SiH$_3$SiH$_2$SiH$_2$ on Co/Si-terminated CoSi$_2$(110) | RPBE//rev-vdW-DF2 (remark: the same calculation in rev-vdW-DF2 missed its lab check; a bond is so stretched that an adsorbate may be little more than its pieces; some starts fell apart, so it may be short-lived) | formation energy (against SiH4(g) and H2(g)) -0.77 eV